[DFT-r2SCAN] BaAgInGe2 (I-4m2): imaginary part of the interband dielectric function at 3 eV = 18, imaginary part of the interband dielectric function at 5 eV = 6.1
[DFT-r2SCAN] Sr4TlSn3 (Pmm2): Sr 4d projected DOS at the Fermi level (states/eV per Sr atom) = 0.25, Tl 6s projected DOS at the Fermi level (states/eV per Tl atom) = 0.014, Tl 6p projected DOS at the Fermi level (states/eV per Tl atom) = 0.38, Sn 5s projected DOS at the Fermi level (states/eV per Sn atom) = 0.015, Sn 5p projected DOS at the Fermi level (states/eV per Sn atom) = 0.17
[r²SCAN+U] ZnMnF6 (#163): DOS effective mass md* of the conduction band = 3.2 m_e, CB effective density of states at 300 K = 1.4e+20 per cm³, energy difference from the first conduction band to the next with the same spin = 0.07 eV, energy offset to the CBM of the other spin channel = 0.98 eV, hole eff. mass = 11 m_e, mdh* = 13 m_e
[r²SCAN + SOC] α-NaMnO2 (C2/m): MCA constant = 2.26 MJ/m³, MAE = 0.61 meV per magnetic atom
[r²SCAN+rVV10] Th6Si2PTe3 (#12): imaginary part of the interband dielectric function at 3 eV = 9.5, imaginary part of the interband dielectric function at 5 eV = 12
[DFT-r2SCAN] ullmannite-type NiSbSe: imaginary part of the interband dielectric function at 0.5 eV = 82, imaginary part of the interband dielectric function at 0.75 eV = 25, imaginary part of the interband dielectric function at 1 eV = 23, imaginary part of the interband dielectric function at 1.25 eV = 26, imaginary part of the interband dielectric function at 1.5 eV = 20, imaginary part of the interband dielectric function at 2 eV = 19
[DFT-r2SCAN] BaMg3Au (#221): net magnetic moment μ = 0.2 μB per atom
[DFT-r2SCAN] Sr2AlVO6 (#225): energy separation ΔE to the next valence band = 0.00 eV
[DFT-r2SCAN] Y2Sc6O (#139): n(Y 4d) per atom summed over filled states = 2.3, DOS-weighted average of E − EF over occupied Y 4d states = -0.84 eV, n(Sc 3d) per atom summed over filled states = 1.7, DOS-weighted average of E − EF over occupied Sc 3d states = -0.79 eV, n(O 2p) per atom summed over filled states = 5.0, DOS-weighted average of E − EF over occupied O 2p states = -6.26 eV
[DFT-r2SCAN] Ba2Au12Al7 (#174): mean Bader charge on barium atoms = 1.32 e, mean Bader charge on gold atoms = -1.24 e, mean Bader charge on aluminum atoms = 1.75 e
[DFT-r2SCAN] ReFeP (#62): Fe–P nearest-neighbor distance = 2.15 Å, Re–P nearest-neighbor distance = 2.29 Å
[DFT-r2SCAN] Li4MnSi2S7 (#9): mean atomic volume = 20 A^3/atom
[r²SCAN+rVV10] C10H11NO2 (#2): energy separation ΔE to the next valence band = 0.01 eV
[r²SCAN+U+rVV10 shifted to the HSE06 gap] CsFePuCl6 (#5): optical absorption edge at 1 μm⁻¹ (direct transitions only) = 4.60 eV, theoretical optical absorption onset relative to Eg = 1.18 eV, optical absorption edge at 10 μm⁻¹ (direct transitions only) = 6.13 eV, α_dir(589 nm) = 0.00 per μm, theoretical maximum power conversion efficiency of a 0.5 μm thick solar cell from direct absorption = 0.2 %
[DFT-r2SCAN] Ba2SrLaO4 (P2/m) (remark: metallic, and in good metals electrons carry most of the heat): Pugh ratio (K/G) = 1.89, vl = 5.03 km/s, transverse sound velocity = 2.80 km/s, mean sound velocity vm = 3.12 km/s, Debye characteristic temperature = 348 K, minimum lattice thermal conductivity κ_min = 0.83 W/m·K
[DFT-r2SCAN] Rh2Ir3Cu (C2/c): theoretical energy band gap = 0.0 eV
[DFT-r2SCAN] SrPd5In7 (#44): unscreened Drude plasma energy = 3.74 eV, lowest unscreened intraband plasma energy over electric-field directions = 3.29 eV, lowest plasmon energy = 11.67 eV, Q_LSP (−ε′/ε″) at 633 nm = 0.59, fraction of incident sunlight absorbed by an opaque specimen = 34 %, daylight transmission at 10 nm thickness = 30 %
[DFT-r2SCAN] SrFe2Si2 (#70): Fe–Si nearest-neighbor distance = 2.30 Å, Sr–Si nearest-neighbor distance = 3.17 Å
[DFT-r2SCAN] Zr2N2S (P63/mmc): average Bader volume of Zr = 11.3 Å^3, average Bader volume of N = 13.4 Å^3, average Bader volume of S = 23.5 Å^3
[DFT-r2SCAN] Mg2Ag2Ga (C2/m): Re εr at 633 nm wavelength = -15, imaginary permittivity ε″ at 633 nm = 25
[DFT-r2SCAN] Na2MnSe2S (#12): net magnetic moment μ = 0.0 μB per atom
[DFT-r2SCAN] ScZr2Zn (I4/mmm): ρλ figure of merit along the worst transport axis = 50.0 ×10⁻¹⁶ Ω m²
[DFT-r2SCAN] CaLa2Ir2 (#127): average Bader volume of Ca = 17.9 Å^3, average Bader volume of La = 22.7 Å^3, average Bader volume of Ir = 31.3 Å^3
[DFT-r2SCAN] BiCuPdS3 (#19): electron effective mass = 0.65 m_e